Computed values

We ran optB88-vdW//rev-vdW-DF2 on a (10-10)-oriented surface of hexagonal NbSi2 (space group P6_422) (outer planes as cut: Si/Si2/Nb/Si2 at depths of 0.0/0.7/1.3/2.0 Å) (remark: not checked against measurements) and found that its specific surface energy (at mid-range chemical potentials) is 2.26 J m-2.

We ran harmonic transition-state theory on RPBE//rev-vdW-DF2 on the reaction SiCl2I2* → SiClI2* + Cl* on Ni-terminated δ-Ni2Si(100) (axes b < a < c) (remark: a bond is so stretched that an adsorbate may be little more than its pieces; the saddle is mainly another motion than the bond's breaking) and found that its log10 of the reverse reaction rate per site in s⁻¹ at unit coverages and 300 °C is -1.6.

When the gas-phase dissociative ionization e⁻ + allyl → CH2=C=CH2⁺ + H + 2 e⁻ (parent molecule: allyl radical) is calculated with B2GP-PLYP-D3(BJ)//ωB97X-D3(BJ) (remark: not checked against measurements), the thermochemical reaction threshold ΔE(0 K) is 11.88 eV.

When gaseous NbF5(C2H4)⁻ (doublet, anion of: (ethylene)pentafluoroniobium) is calculated with ωB97X-D3(BJ), the largest F–Nb–F bond angle is 172 °.

When a Ga atom (neighbours O at 1.82, 1.83 and 1.86 Å; H at 1.73 Å; nearest metal Zn at 2.99 Å; 1.73 Å from the defect) at an O vacancy holding one H (charge -1; as H on metal; the missing O was bonded to 1 In, 1 Ga and 2 Zn; nearest metals Zn at 1.9 Å, Ga at 1.9 Å, Zn at 2.4 Å, In at 3.2 Å and Ga at 3.4 Å) in a-In–Ga–Zn–O with cation ratio In:Ga:Zn = 3:1:2 is calculated with LAK ΔSCF on r2SCAN geometries (remark: not checked against measurements; a learned potential made the glass; it may ionize in a larger cell; metals trap two of the electrons, and in HSE06 such forms are almost never as stable as charge +1; without the cell's charged background, about 0.2 eV higher per unit of positive charge), the Ga 2p chemical shift in binding energy, referenced to the average of all Ga sites in the defect-free film is 0.50 eV.

We ran HSE06 on r2SCAN geometries on Ru_i in amorphous HfO2 (q = +1, midgap Fermi level, mean over the most stable site in each supercell) (remark: not checked against measurements; a learned potential made the glass) and found that its E_sol (ref. free Ru atom) is -2.97 eV.

We ran PBEsol ΔSCF on r2SCAN+rVV10 geometries on an N atom (bonded to H, C and N) of intact adsorbed 1,2,4-triazole on Ru(0001) with 1 ML of H in fcc sites (coverage 0.99 × 10¹⁴ cm⁻²) (remark: its lab check passed, but had no case like this) and found that its N 1s core-level binding energy relative to E_F (calibrated against one experimental peak) is 401.29 eV.

We ran DFT (r2SCAN) on Zn/Ge co-substituted wurtzite GaN with cation-site fractions of 4.17% Zn and 4.17% Ge (relaxed lattice parameters and positions (zero stress), one Ga44Zn2Ge2N48 SQS, no configurational averaging) (remark: the same calculation in r2SCAN+rVV10 missed its lab check) and found that its ε∞ (E ⊥ c) is 5.42 and its out-of-plane optical dielectric constant (parallel to c) is 5.59.

When wurtzite-type Ga0.75Sc0.25N with aluminum substituted on 50% of the cation sites (relaxed lattice parameters and positions (zero stress), one Al24Sc12Ga12N48 SQS, no configurational averaging) is calculated with DFT-PBEsol (remark: not checked against measurements), the thickness-extensional coupling factor squared, k_t² is 13.3 %.

We ran harmonic transition-state theory on RPBE//rev-vdW-DF2 on CH3C(CH)OH* → CH3C(C)OH* + H* on Rh(111) and found that its log10 of the forward rate coefficient in s⁻¹ at 200 °C is 13.0, its log10 of the forward rate coefficient in s⁻¹ at 300 °C is 13.1, its log10 of the forward rate coefficient in s⁻¹ at 400 °C is 13.1 and its log10 of the reverse reaction rate per site in s⁻¹ at unit coverages and 300 °C is 5.8.

When a Si DB (Si_3 back-bonded) near SiO2/Si0.75Ge0.25(001), with Si0.75Ge0.25 strained to Si (0.8 Å into the Si0.75Ge0.25 from interface 2, total charge +1, reaction: Si-H + H in a bond of the channel → bare Si + H2) is calculated with hybrid DFT (HSE06) (remark: one path at one site in one model; the H2 is bound to the site; the reactants have a lower arrangement; this method missed its lab check), the forward activation energy is 0.85 eV and the reaction energy, ΔE is 0.47 eV.

When an N atom (bonded to 2 C and Si; one of 2 alike) of intact adsorbed SiH(NMe2)3 on hydroxylated monoclinic HfO2(-111), with 2.3 terminal OH and 2.3 bridging OH per nm² (coverage 0.76 per nm²) is calculated with r2SCAN ΔSCF on r2SCAN+rVV10 geometries (remark: its lab check passed, but had no case like this), the N 1s BE (vs. E_vac of the adsorbate-free surface, one-point calibration to experiment) is 403.81 eV.

We ran transition-state theory on optB88-vdW//r2SCAN+rVV10 on tricarbonyl(trimethylenemethane)ruthenium adsorbed on a full inhibitor layer of aniline (bound by aniline → C6H6N* + ½ H2; 2.0 per nm²) on bare cobalt(0001) (1.47 nm² slab cell, gas phase at 10 Pa) (remark: not checked against measurements; it binds more strongly between the inhibitors; rates may be too high at low temperature; the inhibitors move aside, over an unknown barrier; with estimated vibrations) and found that its log10 of the equilibrium site occupancy (fraction of sites) by the intact molecule at 250 °C, neglecting reactions is -9.3.

We ran r2SCAN+rVV10 on wurtzite-type GaN with lutetium substituted on 8.33% of the cation sites ((0001)-oriented film at -3% biaxial strain, single Ga44Lu4N48 special quasirandom structure) and found that its ECN of Ga is 4.0, its mean interatomic distance from Ga to its bonded neighbors is 1.924 angstrom, its ECN of Lu is 4.0, its mean interatomic distance from Lu to its bonded neighbors is 2.116 angstrom, its ECN of N is 3.9 and its mean interatomic distance from N to its bonded neighbors is 1.932 angstrom.

When an Ag_Ga center in wurtzite GaN (space group P6_3mc) is calculated with hybrid DFT (HSE06), the zero-phonon transition energy for electron capture by the q = -1 defect is 1.38 eV, the lattice reorganization energy λ (e⁻ capture, initial q = -1) is 0.42 eV, the mean energy of the phonons coupled to electron capture by a center of charge -1 is 68 meV, the lower limit of the Huang-Rhys parameter for electron capture at q = -1 is 6.1, the classical CC-diagram barrier to nonradiative electron trapping by a defect of charge -1 is 0.56 eV and the vertical emission energy for radiative electron capture by the -1 state is 0.97 eV.

We ran r2SCAN+rVV10 on a neutral In atom on Ga's site in clean GaN(11-20) (1.14 nm² cell) (remark: this method missed its lab check) and found that its segregation energy from the fifth atomic layer to the top atomic layer (negative if favourable) is -0.28 eV, its segregation energy from the fifth atomic layer to the second atomic layer (negative if favourable) is -0.05 eV, its energy change on moving the solute from the fifth to the third atomic layer (negative if favourable) is -0.08 eV and its segregation energy from the fifth atomic layer to the fourth atomic layer (negative if favourable) is 0.03 eV.

When Si on Ga's site in ZnInGaO4 (space group R3m) (ordered model, charge +1) is calculated with hybrid DFT (HSE06), the Si–O distance to the 3 nearest O neighbors is 1.72 angstrom, the Si–O bond-stretching force constant (3 nearest O neighbours) is 11.3 eV/Å², the interatomic distance r(Si–O) to the 4th closest O atom is 1.81 angstrom, the bond-stretching force constant k between Si and its 4th closest O atom is 3.2 eV/Å², the interatomic distance r(Si–O) to the 5th closest O atom is 1.83 angstrom and the bond-stretching force constant k between Si and its 5th closest O atom is 2.6 eV/Å².

When nitrogen outdiffusion at the iridium (111) surface (1.7 N atoms/nm², from the lowest-energy site at a depth of 2.15–4.3 Å to the lowest-energy site within 2.15 Å below the surface) is calculated with r2SCAN+rVV10 on rescaled rev-vdW-DF2 geometries, the effective barrier for the overall process, ZPE not included is 2.50 eV.

When the reaction Ni(tmeda)Cl2* → NiCl2* + tmeda* on Si-terminated NiSi2(111) (tmeda: tetramethylethylenediamine) is calculated with rev-vdW-DF2 (remark: this method puts whole depositions too far uphill), the energy of reaction with all species adsorbed separately is -1.04 eV.

We ran DFT-PBEsol on the band of the antisymmetric N-H stretch of NH2 bonded to Hf and Si (mixed with the N-H stretch of weakly hydrogen-bonded NH bonded to two Si; one mode per cell) at the reacting site after the step N-H* + Hf(NEtMe)4 → N-Hf(NEtMe)3* + HNEtMe on β-Si3N4(0001) with 6.0 NH2 and 6.0 NH per nm² (1.5 nm² cell) (remark: not checked against measurements; the product may have lower forms) and found that its absolute IR intensity A per cell (E-field perpendicular to the surface) is 1.7 km/mol.

We ran transition-state theory on PBE0-D3(BJ) on r2SCAN+rVV10 geometries on one H2O molecule in organosilicate glass (SiCOH) with two methyl groups to three Si (modelled as Si27C18O45H54) (remark: not checked against measurements; the glass is a bond-switching model; uncertain by an order of magnitude or more; a real film may be far more permeable; in some cells a lower path may be missing, or the top is approximate, as no saddle converged) and found that its log10 of the permeability coefficient in mol/(m·s·Pa) at infinite dilution and 200 °C, median over 5 simulation cells is -14.4 and its log10 of the permeability coefficient in mol/(m·s·Pa) at infinite dilution and 400 °C, median over 5 simulation cells is -14.2.

When tetragonal Mo5SiB2 (space group I4/mcm) (geometry optimized at the r²SCAN level) is calculated with PBEsol + Boltzmann transport with a constant mean free path (remark: the same calculation in r2SCAN missed its lab check), the n_H(295 K) from the magnitude of the mean Hall coefficient is 11.7 ×10²² cm⁻³ and the Hall mobility per nm of mean free path at 295 K is 0.529 cm²/Vs.

We ran B2GP-PLYP-D3(BJ)//ωB97X-D3(BJ) on gaseous CoH2Cl⁻ (quartet, anion of: chlorodihydridocobalt) and found that its ΔE_elec (doublet − quartet) is 0.21 eV.

We ran r2SCAN+rVV10 on an O atom (in O4Ru; bonded to Ru, and to 3 Mo of the surface; one of 2 alike) of reacted RuO4 (split into O3Ru (on Mo) and O (on Mo)) on Mo(110), with half a layer of O in threefold hollows (2×1) (coverage 0.89 per nm²) (remark: other products may be lower) and found that its length of the O–Ru bond is 2.31 angstrom, its d_min(O_ads–Mo_surf) is 1.99 angstrom, its d_max(O–Mo) to the surface is 2.12 angstrom and its height relative to the topmost heavy atom of the surface before adsorption is 0.1 angstrom.

We ran r2SCAN+rVV10 on the reaction HF(g) → HF(surface, split or whole) on HF-covered GaAs(110) (6.7 HF/nm², initially bare) (1.35 nm² supercell) (remark: this method missed its lab check on metals) and found that its average reaction energy from zero to this coverage is -0.92 eV and its mean ΔE_rxn from 4.4 nm⁻² up to this coverage is -0.52 eV.

We ran HSE06+rVV10 on r2SCAN+rVV10 geometries on isolated Cs atom on suspended pristine bilayer SiO2 (hexagonal) (adsorption configuration, supercell of 84 atoms excluding the adatom) and found that its E_HOMO vs. vacuum level on the side with the atom is -1.96 eV and its E_LUMO − E_vac (atom side) is -1.81 eV.

We ran scalar-relativistic r2SCAN on the lithium–krypton neutral-atom pair in isolation (lowest-energy state found, separate α and β spatial orbitals) and found that its ⟨S²⟩ value at R = 2.4 Å is 0.75, its ⟨S²⟩ value at R = 2.6 Å is 0.75, its ⟨S²⟩ value at R = 2.8 Å is 0.75, its ⟨S²⟩ value at R = 3 Å is 0.75 and its ⟨S²⟩ value at R = 3.25 Å is 0.75.

When (cyclopentadienyl)tris(dimethylamido)hafnium adsorbed on a full inhibitor layer of methanesulfonic acid (bound by MeSO3H → CH3SO3* + ½ H2; 6.1 per nm²), less one molecule per cell, on bare tungsten(110) (1.48 nm² slab cell, gas phase at 10 Pa) is calculated with transition-state theory on r2SCAN+rVV10 (remark: not checked against measurements; with estimated vibrations), the log10 of the equilibrium site occupancy (fraction of sites) by the intact molecule at 250 °C, neglecting reactions is -7.8.

When a Zn_Ta center in cubic TaC (space group Fm-3m) is calculated with DFT (r2SCAN), the partial charge on zinc from Bader analysis is 1.09 e, the μ(Zn) is 0.0 μB, the relaxation volume ΔV_rel is -0.3 Å³ and the shortest zinc-carbon distance is 2.26 angstrom.

We ran r2SCAN+rVV10 with HSE06 band edges on a Si_As center in monoclinic As2Te3 (4i lattice site bonded to 6 Te, mean bond length 2.87 Å, formation energies referenced to the elements in their standard phases) (remark: not checked against measurements) and found that its defect formation energy with E_F halfway between the VBM and CBM is 0.32 eV and its most stable charge state with the Fermi level at midgap is 1 e.

When a Ta_B center in cubic BAs is calculated with DD-RSH-CAM (remark: spin-orbit coupling matters here, and is left out; less sure for a partly filled d or f shell; a charge may not be stable), the (2+/+) double donor level above the valence band is 0.16 eV, the (2+/+) double donor level below the conduction band is 1.63 eV, the (-/2-) double acceptor level above the valence band is 1.76 eV and the (-/2-) double acceptor level below the conduction band is 0.04 eV.

We ran DFT-PBEsol on perovskite SrTiO3 with 1 Ba for Sr in 4 formula units ((001) film at 0% biaxial strain, space group Pm, pseudocubic axes a ≤ b) (remark: not checked against measurements; for one orientation of the dopants; omits the quantum motion that keeps real SrTiO3 non-polar; includes local shifts around the defects) and found that its average polar shift of Ti in the a direction is 0.064 angstrom, its average Ti polar off-centering along b is 0.064 angstrom and its mean Ti polar displacement along the c axis is 0.059 angstrom.